Task: estimate the HSE06 result for the (Mg$_{Al}$–Zn$_{Al}$) defect complex in α-aluminum(III) oxide (space group No. 167) (charge +1, spin 3/2, about C1 symmetry, nucleus: O with 3 Al at 1.87 to 2.06 Å and 1 Mg at 2.33 Å, with the most spin).
Answer: isotropic hyperfine parameter a for ¹⁷O -16.6 MHz, uniaxial hyperfine constant b of the oxygen-17 nucleus (A∥ = a + 2b) -37.3 MHz, ¹⁷O quadrupolar coupling constant C$_Q$ -12.3 MHz, asymmetry of the EFG tensor 0.21, Voronoi spin population of the atom 0.719 electrons and s-orbital spin population in the atom's PAW sphere 0.011 electrons

Task: estimate the r²SCAN on HSE06 geometries result for the (N$_{O}$–Si$_{Y}$) defect complex in cubic yttrium sesquioxide (space group No. 206) (charge -1, spin 1/2, on the Y site with 6 O at a mean 2.28 Å, about C1 symmetry, nucleus: O with 1 Si at 1.69 Å and 3 Y at 2.50 to 2.78 Å, 2.62 Å from the atom with the most spin) (remark: this charge is never the stable one; in a test radical the isotropic part was over 25% off the all-electron value).
Answer: isotropic hyperfine parameter a for ¹⁷O -34.7 MHz and uniaxial hyperfine constant b of the oxygen-17 nucleus (A∥ = a + 2b) -2.21 MHz